Calculated properties

TlHBr2 in I4/mcm, (100) surface, 14.7 Å film by r²SCAN => calculated direct band gap 3.000 eV
Cs$_{2}$TlMnCl$_{6}$ in Fm-3m, No. 225, (110) slab, 7.5 Å film by r2SCAN+SOC => magnetic moment per atom 0.40 μ_B/atom
TiIr$_{2}$Al in I4/mmm, No. 139, ruthenium-on-iridium substitution, 1 in 16 by GGA-PBEsol => density of states within about 0.4 eV of the Fermi energy 0.278 states/eV per atom
ZrGe2O6 in P-31m, (10-10) surface, 12.7 Å film by SevenNet-0 (machine-learned potential) => surface energy γ 1.42 J/m2
Na$_{4}$AgI$_{5}$ in R-3m, No. 166, neutral iodine-site vacancy (site 2 of 3), 30-atom cell, from the pure elements by TM (remark: doubtful: it includes the strain energy of another functional's geometry) => energy of formation 3.92 eV
Zr$_{3}$Mo$_{3}$N$_{4}$ in R32, No. 155, hafnium-on-zirconium substitution, 1 in 12 by r2SCAN-L => density of states within about 0.4 eV of the Fermi energy 0.506 states/eV per atom
Sr$_{2}$Rh$_{5}$Sb$_{4}$ in Fmmm, No. 69, bismuth-on-antimony substitution, 1 in 12 by GGA-PBEsol => density of states within about 0.4 eV of the Fermi energy 0.542 states/eV per atom
VCoNi$_{2}$Si$_{5}$ in Imm2, No. 44, (100) slab, 7.6 Å film by r2SCAN+rVV10 => electron work function 4.81 eV